At the WC level, a slab cut parallel to the (10-11) plane of Al (approx. thickness 11 Å, In instead of the outermost Al) shows a density of states within about 0.2 eV of the Fermi level of 0.501 states/eV per atom.

At the r²SCAN level, Y2ZrCo2 (Immm) shows a density of states within about 0.2 eV of the Fermi level of 0.810 states/eV per atom.